1. gas-phase reaction MnCp(CO)2(SMe2) → MnCp(CO)(SMe2) + CO: r²SCAN-D4//PBE0-D3(BJ) (remark: this method missed its lab check) bond dissociation enthalpy at 298 K 214.4 kJ/mol
2. gas-phase dissociation Sn(allyl)⁺ → Sn⁺ + allyl: ωB97M-V//ωB97X-D3(BJ) (remark: not checked against measurements) dissociation energy at 0 K 2.70 eV